Simulation summary

## amorphous In-Zn oxide (In:Zn = 1:3), Zn atom (bonded to 4 O; 2.96 Å from the defect) at an O vacancy (charge 0; the missing O was bonded to 1 In and 3 Zn; nearest metals Zn at 1.5 Å, Zn at 1.5 Å, In at 2.1 Å, Zn at 2.5 Å and Zn at 3.0 Å)
r²SCAN results
remark: not checked against measurements; a learned potential made the glass; it may ionize in a larger cell; with the core hole its sign may differ
initial-state chemical shift of the Zn 1s binding energy from its mean in the defect-free film: 0.41 eV
initial-state ΔBE(Zn 1s) vs. the same atom without the defect: 0.02 eV

## amorphous gallium-zinc oxide (2:1 Ga:Zn), Zn atom (bonded to 4 O; 3.36 Å from the defect) at an O vacancy with one H 3.4 Å away (charge +1; as H on metal; the missing O was bonded to 2 Ga and 1 Zn; the metals nearest to the vacant site are Ga at 1.7 Å, Ga at 2.0 Å, Zn at 2.1 Å, Ga at 3.3 Å and Zn at 3.4 Å)
r²SCAN results
remark: not checked against measurements; a learned potential made the glass; without the cell's charged background, about 0.2 eV higher per unit of positive charge; with the core hole its sign may differ
initial-state chemical shift of the Zn 1s binding energy from its mean in the defect-free film: 0.36 eV
initial-state ΔBE(Zn 1s) vs. the same atom without the defect: -0.10 eV